Calculated properties

silicon (Si), V_Si-V_Si, charge +1, spin 1/2, about C2h symmetry, nucleus: Si with 3 Si at 2.33 to 2.34 Å, with the most spin, mean of 2 alike by r²SCAN on HSE06 geometries (remark: the ground state is unsure; not the lowest state that a search found) -> net spin on the atom (in its Voronoi cell) 0.359 electrons